Simulation summary

PET-MAD-S 1.6 (machine-learned potential) gives rhombohedral MoAg2 (space group No. 166) an elastic constant C11 of 152.8 GPa, an elastic constant C12 of 220.6 GPa, an elastic constant C13 of 68.22 GPa, an elastic constant C33 of 203.7 GPa and an elastic constant C44 of 11.79 GPa.
DFT (PBEsol) predicts that tetragonal ZrNbGe2Sb2 (space group No. 99) (-3% biaxial strain parallel to (001)) has a mean density of states in a window of roughly ±0.2 eV centred on E_F of 0.246 states/eV per atom, a total energy per atom referenced to zero strain of 28.03 meV/atom and a direction-averaged in-plane stress σ_ip (positive for tension) of -7.888 GPa.